rev-vdW-DF2 run on Si-terminated IrSi(011) surface with one Si atom at 2.7 Å depth replaced by I, b < a < c setting (remark: this method missed its lab check on pure metals; a whole plane shifted sideways, so it may depend on the slab's size; reference state: a whole plane shifted sideways, so it may depend on the slab's size) finished: segregation energy E_seg with respect to the same type of site at a depth of 4.5 Å (negative if this site is favoured) = 0.55 eV
ωB97X-D3(BJ) run on gaseous Zn(NEt2)2⁻, doublet, anion of: bis(diethylamido)zinc (remark: the ion is at best metastable) finished: ZPE correction = 7.472 eV
RPBE ΔSCF on r2SCAN+rVV10 geometries run on (2×2)-O_hcp/Ru(0001) at θ_O = 0.25, surface Ru atom (bonded to 9 Ru, and to N of the adsorbate; 1.2 Å below the adsorbate-free surface's top heavy atom) beside the adsorbed product of the step NH3 → NH2* + H* (NH3 dissociates at a bond to H), at a coverage of 0.99/nm² (remark: the product may have lower forms) finished: BE(Ru 3d5/2) relative to the Fermi edge with single-line experimental calibration = 279.80 eV, Ru 3d5/2 core-level shift with respect to the substrate line = -0.19 eV
ωB97X-D3(BJ) run on gas-phase oxidative addition CoCp(CO) + HI → CoHCpI(CO) finished: entropy of activation along the spin-triplet route from free reactants at 298 K (1 bar standard state) = -135.4 J/(mol K), ΔE_ZPE (triplet TS minus separated reactants) = 1.7 kJ/mol
r²SCAN run on interstitial hydrogen in amorphous indium zinc oxide (In:Zn = 1:5), -1 charge state, H–Zn and H–In bond lengths 1.71 and 1.87 Å, shortest H···O distance 2.49 Å (remark: a learned potential made the glass; this method's wavenumbers just missed their lab check) finished: highest-frequency H vibrational mode (harmonic) = 1556 1/cm, Bader net charge on hydrogen = -0.44 e
r2SCAN + transition-state theory run on interstitial H in amorphous Ga-Zn oxide (Ga:Zn = 2:1), 168-atom sample no. 2 (remark: a learned potential made the glass; the activation energy is too high, to judge by measurements) finished: diffusion activation energy of the defect (charge state +1, 100–400 °C) = 1.07 eV, log10 of the frequency factor D_0 for diffusion in cm²/s, charge +1, 100–400 °C = -1.8
ωB97M-V//ωB97X-D3(BJ) run on gaseous NEt2⁺, rearranged, cation of: diethylaminyl radical finished: ground-state spin multiplicity (2S + 1) = 1
GGA-PBEsol run on lone ruthenium atom on copper (100) carrying 25% of a monolayer of carbon (remark: the same calculation in r2SCAN+rVV10 missed its lab check on metal adatoms; the adatom is metastable, as it's lower once it enters or rearranges the surface; the added element's arrangement is assumed) finished: adatom binding energy relative to the free atom (negative = bound) = -5.504 eV
r2SCAN+rVV10 run on 5-layer stack of WS2 in AbA BcB CaC AbA CaC stacking, stacking sequence read from the bottom up, capital letters denote anions finished: lattice constant a (taken from the isolated layer and kept fixed) = 3.173 Å, electrostatic potential difference (vacuum above minus vacuum below) = -110.2 mV, vertical 2D polarization (up is positive) = -0.976 pC/m
r2SCAN on HSE06 geometries run on zinc-blende GaAs (space group F-43m), As on Ga's site, charge +1, spin 1/2, about Td symmetry, nucleus: As with 4 As at 2.53 to 2.54 Å, part of the defect, 2.53 Å from the atom with the most spin (remark: the isotropic part lacks core polarization; in a test radical the isotropic part was over 25% off the all-electron value) finished: isotropic part of the ⁷⁵As hyperfine interaction = 2770 MHz, axial component T of the As-75 hyperfine tensor (A∥ = a_iso + 2T) = 0.00 MHz
PBEsol ΔSCF on r2SCAN+rVV10 geometries run on clean α-Al2O3(0001) surface, Al atom (bonded to 3 Cl, and to 3 O of the surface) of intact adsorbed AlCl3, at a coverage of 0.73/nm² (remark: its lab check passed, but had no case like this) finished: Al 2p3/2 core-level shift with respect to the substrate line = 1.90 eV
r2SCAN+rVV10 run on AlN(0001) fully covered by NH2 and NH3 in a 3:1 ratio, one per top Al site, bis(acetylacetonato)dioxomolybdenum adsorbed, 1.00 nm² periodic slab model (remark: not checked against measurements; crowded by its periodic images; the polar slab has an unscreened field) finished: molecular adsorption energy, E(surface + molecule) − E(surface) − E(molecule) = -1.03 eV
HISS run on 4H-SiC (space group P63mc), F on C's site next to a vacancy of Si, on the hexagonal site of Si and the quasi-cubic site of C, net spin 1 μB at charge -2 and 0 μB at charge -3, in a metastable form at charge -3 finished: mass-weighted displacement ΔQ between charge states -2 and -3 = 0.98 amu^½ Å, maximum displacement of any atom between the q = -2 and q = -3 geometries = 0.10 Å
r2SCAN on HSE06 geometries run on o-HfO2 (space group Pca2_1), Si incorporated on the Hf sublattice, charge -1, spin 1/2, about C1 symmetry, nucleus: Si with 3 O at 1.68 to 1.71 Å, part of the defect and with the most spin (remark: the electron may be partly the host's own; the isotropic part lacks core polarization) finished: ²⁹Si Fermi contact term = -1763 MHz, axial spin-dipolar term b of the ²⁹Si A-tensor (A∥ = a_iso + 2b) = -57.5 MHz
PBEsol + Kubo-Greenwood run on Rh (space group Fm-3m), randomly placed interstitial O atoms, 12.0 per 100 lattice sites, atoms at rest, averaged over directions (remark: not checked against measurements) finished: residual electrical resistivity = 44.1 uOhm cm, ρ_res/c (c = defect concentration) = 3.7 μΩ cm per % of sites
ωB97X-D3(BJ) run on reactant complex of the gas-phase reaction Ru(cyclo[CHCHCHCHN])(EtCp) + C6H5OH → Ru(OC6H5)(EtCp) + cyclo[CHCHCHCHNH], singlet; second reactant: a molecular model of a phenolic hydroxyl; surface modeled: an oxidised carbon mask, or a resist finished: scissile Ru–N bond distance = 2.18 Å, Ru–N Mayer BO (bond cleaved in the reaction) = 0.36, scissile H–O bond distance = 0.99 Å, H–O Mayer BO (bond cleaved in the reaction) = 0.95, separation of the ruthenium and oxygen atoms between which the reaction forms a bond = 4.28 Å, MBO of the Ru–O bond that forms in the reaction = 0.00